We ran HISS on C replacing Si near the SiO2/4H-SiC interfaces on both polar faces (model 3) (in 4H-SiC, 1.6 Å from C-face SiO2/4H-SiC(000-1) interface 2, site coordinated by 4 C) (remark: one site in one model; one charge is only metastable; the same calculation in HSE06 missed its lab check) and found that its defect level (0/-1) above EV of 4H-SiC is 4.24 eV.
When rhenium diffusion by exchange with a vacancy in cubic RuTi in Pm-3m (substituting for Ru, as a complex with a vacant Ru site) is calculated with r2SCAN meta-GGA (remark: not checked against measurements; activation energies built on it missed their lab check), the migration barrier in all three dimensions is 4.78 eV and the E_saddle,max (solute hops) − E_min (solute–vacancy pair) is 4.78 eV.
When a C atom (in C14H17Ru; bonded to H, 2 C and Ru, and to Ru of the surface) of reacted Ru(EtCp)2 (split into C14H17Ru (on Al and Ru) and H (on Ru)) on bare RuAl(110) (coverage 1.00 per nm²) is calculated with PBEsol ΔSCF on r2SCAN+rVV10 geometries (remark: not checked against measurements; other products may be lower), the core-level C 1s binding-energy shift (relative to C bonded to H, 2 C and Ru in gaseous Ru(EtCp)2, the lower in binding energy of 2 such, after adding the adsorbate-free surface's work function) is -0.55 eV.
When decomposition of adsorbed Cu(CH3N(CH2)CH2CH(CH3)O) to Cu* plus CH3N(CH2)CH2CH(CH3)O* on the θ-CuAl2(101) surface terminated by Al and Cu is calculated with RPBE//rev-vdW-DF2 (remark: this method puts whole depositions too far uphill; the surface itself rearranges), the surface reaction energy ΔE, each adsorbate in its own cell is 0.13 eV.
We ran r2SCAN meta-GGA on tetragonal MoSi2(110)/β-Si3N4(0001) coincidence interface with Ti substituting for Si (solute substitution for Si at a distance of 1.0 Å from the interface plane, one solute per 0.53 nm², 3:1 surface-cell coincidence, 29.9° rotation, strain on Si3N4 3.1% and 2.8%) (remark: not checked against measurements; an idealized interface, with no sites tried inside the Si3N4) and found that its E_seg vs. substitutional solute in bulk MoSi2 (E_seg < 0: segregation favored) is -1.79 eV.
When an O vacancy near the interface of amorphous SiO2 on monolayer MoS2 (6.1 Å into the amorphous SiO2 from interface 1, at a site bonded to 2 Si) is calculated with HSE06+D3(BJ) (remark: one site in one model), the total spin magnetization in charge state +1 is 1 Bohr magnetons, the shortest Si···Si separation across the vacancy, charge state +1 is 4.02 Å and the maximum on-site spin moment from Hirshfeld partitioning, on Si, charge state +1 is 0.66 Bohr magnetons.
When a Ta_Zr-N_O pair in monoclinic zirconium(IV) oxide (q = +1, S = 1/2, 3-fold coordinated O site with a mean Zr–O distance of 2.09 Å, approximate C1 symmetry) is calculated with DD-PBE0 on HSE06 geometries (remark: this charge is never the stable one), the total spin population on the N atoms is 0.83 electrons, the total spin population on the O atoms is 0.19 electrons, the total spin population on the Ta atoms is -0.01 electrons and the total spin population on the Zr atoms is 0.00 electrons.
We ran harmonic transition-state theory on rev-vdW-DF2 on the reaction Ir(CH2CHCH2)(CO)3* → Ir(CH2CCH2)(CO)3* + H* on Ir(111) precovered with 5.6 NH per nm² (1.61 nm² cell) (remark: this method missed its lab check on clean surfaces' barriers; the layer has a lower arrangement that the search missed; the layer rearranges into a higher form than its reference, and a lower one may exist; the search may have missed a lower arrangement of the layer; may be too fast, as any rise to the separated fragments isn't counted) and found that its log10 γ (reaction probability per gas-phase collision with the surface, no blocking by the layer, 300 °C) is 0.0.
We ran r2SCAN+rVV10//rev-vdW-DF2 on Al(dmap)(CH3)2 adsorbed on Al-terminated Ni2Al3(10-11) (dmap: 1-dimethylamino-2-propoxide) (remark: the same calculation in rev-vdW-DF2 missed its lab check) and found that its ΔE_ads (negative for stable adsorption) is -1.64 eV and its ΔEf (vs. Al(s), CH4(g), H2O(g), NH3(g), H2(g)) is 3.15 eV.
When one cadmium atom on an unsupported 1H-phase MoTe2 monolayer with one tellurium vacancy on the upper side (as adsorbed, incident from above) is calculated with r2SCAN+rVV10 (remark: this method missed its lab check), the atom height above the monolayer mid-plane is 1.82 Å.
We ran r2SCAN+rVV10 on an O dangling bond (backed by one Al and one H) near the interface of amorphous Al2O3 on monolayer WSe2 (0.9 Å into the amorphous Al2O3 from interface 2, total charge 0, reaction: O-H + H′2 → O-H′ + HH′) (remark: one path at one site in one model; an end point may not be fully relaxed; not checked against measurements) and found that its initial-state energy relative to the isolated neutral passivated site and gas-phase H2 is 0.42 eV, its transition-state energy relative to the isolated neutral passivated site and gas-phase H2 is 1.99 eV and its E_final − [E(isolated neutral passivated site) + E(H2, gas)] is 0.42 eV.
When Pt on Si's site in TiSi in Pnma (rich limits set by the pure elements or spontaneous vacancies, ignoring other compounds) is calculated with PBEsol on r2SCAN geometries (remark: not checked against measurements), the dissolution energy of Pt from bulk Pt (Ti-rich) is -1.04 eV and the dissolution energy of Pt from bulk Pt (Si-rich) is 0.67 eV.